Simulation summary

Within r2SCAN on HSE06 geometries, the (Al_Ge + Al_Ge) complex in tetragonal GeO2 (charge -1, spin 1/2, about Cs symmetry, nucleus: Ge with 6 O at 1.84 to 1.97 Å, 1.97 Å from the atom with the most spin) is found to have a quadrupole coupling eQVzz/h of ⁷³Ge of 18.8 MHz and a net spin on the atom (in its Voronoi cell) of -0.008 electrons.